DFT results

## SnGeSi [C2]
MS2 results
electronic DOS in a window of about ±0.4 eV centered on the Fermi energy: 0.084 states/eV per atom

## Ba₄Mg₂In₂Si₃Ge [Fmm2]
PBEsol results
electronic DOS in a window of about ±0.4 eV centered on the Fermi energy: 0.489 states/eV per atom

## TaNbRu₅Co [Immm], substitutional manganese on the niobium site (Mn_{Nb}), 1 out of 4
PBE results
electronic DOS in a window of about ±0.4 eV centered on the Fermi energy: 1.121 states/eV per atom
net μ_spin per cell: 0.271 Bohr magnetons
maximum site-projected spin moment: 1.626 Bohr magnetons

## KAu₄Sn₂ [I4/mcm], neutral tin-site vacancy (V_{Sn}), 28-atom simulation cell
PW91 results
electronic DOS in a window of about ±0.4 eV centered on the Fermi energy: 0.330 states/eV per atom

## ZrPtSi₂ [Pmn2₁], neutral antisite platinum on the zirconium sublattice (Pt_{Zr}), 32-atom simulation cell
PBEsol results
electronic DOS in a window of about ±0.4 eV centered on the Fermi energy: 0.360 states/eV per atom

## MoAlB MAB phase
PBEsol results
electronic DOS in a window of about ±0.4 eV centered on the Fermi energy: 0.223 states/eV per atom

## CsTeSeO₆ [Imma]
PBE results
electronic DOS in a window of about ±0.4 eV centered on the Fermi energy: 0.089 states/eV per atom

## TiNbO4 [Pmma]
r2SCAN results
electronic DOS in a window of about ±0.4 eV centered on the Fermi energy: 0.588 states/eV per atom

## W₂Co₅Mo [Cmmm]
PBE results
electronic DOS in a window of about ±0.4 eV centered on the Fermi energy: 0.949 states/eV per atom
DOS spin polarization near E_F: -2.23 %
maximum site-projected spin moment: 1.111 Bohr magnetons

## PtSeTe [P3̄m1], substitutional rhodium on the platinum site (Rh_{Pt}) (next to 6 Te), 1 out of 8
r2SCAN+rVV10 results
electronic DOS in a window of about ±0.4 eV centered on the Fermi energy: 0.347 states/eV per atom

## Pt5SbSi [P4/mmm], Ir substituting for Pt (11-fold site), 10% Ir
PBE results
electronic DOS in a window of about ±0.4 eV centered on the Fermi energy: 0.330 states/eV per atom

## Zr2V3Zn [R-3m]
PBE results
electronic DOS in a window of about ±0.4 eV centered on the Fermi energy: 1.460 states/eV per atom
ΔE_mix vs. Fd3̄m ZrV₂ and Fd3̄m ZrZn₂: 11.75 meV per atom